Computed values

Calculations on Si-O bond breaking by HF<sub>2</sub>⁻(aq) in SiO<sub>2</sub> modeled as a SiF<sub>3</sub>-OSi(OH)<sub>3</sub> cluster (+1 explicit H2O, [etchant] = 1 M, associative route) with PBE0-D3(BJ)/SMD//B3LYP-D4 (remark: this method missed its lab check; with so few waters the separated reactants lie too high, so the etchant seems too reactive) yield a free energy of the pre-reaction complex with respect to the isolated reactants at 25 °C of 1.3 kJ mol⁻¹, a relative Gibbs energy of TS1 (Si-F formation, 25 °C, separated reactants taken as zero) of 9.3 kJ mol⁻¹, a Gibbs free energy of the first intermediate (adduct) relative to the separated reactants at 25 °C of -25.7 kJ mol⁻¹, a ΔG(TS2, Si–F formation + H transfer) vs. separated reactants at 25 °C of 7.0 kJ mol⁻¹, a ΔG of the second intermediate vs. separated reactants (adduct, 25 °C) of -0.4 kJ mol⁻¹ and a Gibbs free energy of TS3 (H transfer) relative to the separated reactants at 25 °C of 18.4 kJ mol⁻¹.